Calculated properties

Compound, Space group, Theory, B_0 [GPa]
Cu1 Pt2 Sr3, Pnma, r2SCAN, 46
Al1 Ge1 H1 Sr1, P3m1, r2SCAN, 54
Rb2LiGaF6, R-3m, r²SCAN+rVV10, 51
Cr5 S8, C2/m, r2SCAN, 70
NbCrSi, P-62m, r2SCAN, 173
Ho2 Ni3 Si5, Ibam, r2SCAN, 147
Sc3SiS2, Cmcm, r2SCAN, 105
Ca1 Cu2 O2, I4_1/amd, r²SCAN+U+rVV10, 98
B36 In1 Sc8 Ti9, R-3m, r2SCAN, 221
kingstonite (Rh3S4), C2/m, r2SCAN, 159
As3 Cu12 S16 V1, R3c, r2SCAN, 69
ordered CdTe0.5S0.5, I-42d, r²SCAN+rVV10, 52